We ran binary-encounter-Bethe (BEB) theory on Hartree-Fock orbitals with an ωB97M-V threshold on gaseous WMe4 (name: tetramethyltungsten) (remark: not checked against measurements; Hartree-Fock's electronic state may differ from DFT's) and found that its total electron ionization (EI) cross-section maximum is 18.3 Å² and its electron ionization (EI) cross-section peak energy is 70 eV.